Simulation summary

## 6H-perovskite Ba3Ir2MgO9, double counting: following, kelvin: 600, wavelength: 633
r2SCAN+DMFT at 600 K with no U on the anions, paramagnetic results
lowest plasmon energy (DMFT, best-conducting or mean polarization): 1.59 eV